First-principles data

quartz (SiO₂) in P3₂21, trigonal, substitutional germanium impurity at the silicon site adjacent to a substitutional arsenic impurity at the silicon site, charge 0, spin 1/2, about C1 symmetry, nucleus: O with 1 Si at 1.62 Å and 1 As at 1.74 Å, 1.74 Å from the atom with the most spin by r2SCAN on HSE06 geometries (remark: this charge is never the stable one; in a test radical the isotropic part was over 25% off the all-electron value) → isotropic ¹⁷O hyperfine coupling a -53.6 MHz, axial ¹⁷O hyperfine coupling b (A∥ = a + 2b) -4.61 MHz